formula	system	method	remark	workfunction [eV]
In8S11Br	sheet	TM	doubtful	4.12